DFT results

Crystal, Symmetry, System, Functional, Remark, Result
CaCo2As2, I4/mmm, -, "phonons alone in PBEsol, with the spins held in order, at 300 K", -, phonon-limited mean free path of electrons at 300 K 6.45 nm; phonon-limited resistivity at 300 K 24.42 μΩ cm
LaPS, Pnma, (101) slab, r2SCAN, -, surface energy 0.60 J/m2
Li12Mg6Ga, R-3, -, r2SCAN+rVV10, -, bulk modulus 21 GPa
Mn2GeO6, P-31m, -, HSE06, without scattering by spins, lattice thermal conductivity along a at 300 K by the Boltzmann equation in HSE06 27.36 W/(m K); lattice thermal conductivity along b at 300 K by the Boltzmann equation in HSE06 27.36 W/(m K); lattice thermal conductivity along c at 300 K by the Boltzmann equation in HSE06 29.15 W/(m K); mean lattice thermal conductivity with one isotope of each element at 300 K by the Boltzmann equation in HSE06 28.54 W/(m K); lattice thermal conductivity in its best direction at 300 K by the Boltzmann equation in HSE06 29.15 W/(m K)